1. diamond cubic Si, C-S pair (CSi–SSi), charge +1, spin 1/2, about C3v symmetry, nucleus: Si with 4 Si at 2.34 to 2.41 Å, 3.75 Å from the atom with the most spin, mean of 6 alike: PBEsol on HSE06 geometries (remark: sensitive to the k-mesh; the isotropic part lacks core polarization) isotropic ²⁹Si hyperfine coupling a -5.87 MHz, axial ²⁹Si hyperfine coupling b (A∥ = a + 2b) -1.11 MHz